Calculated properties

Task: estimate the GGA-PBEsol result for monoclinic CrPtPdNi (P2/m) (ε_biax = +0.8% in the (010) plane).
Answer: a-axis length 4.557 Å, b 2.674 Å, lattice parameter c 4.683 Å, D_calc 12.74 g/cm3, average distance from each atom to its closest neighbor 2.642 Å and d_min(Pt–first shell) 2.642 Å

Task: estimate the rev-vdW-DF2 result for h-boron nitride (P63/mmc) (+0.5% uniaxial deformation along [1-100]) (remark: doubtful).
Answer: hole conductivity effective mass (directional harmonic mean) 0.969 m₀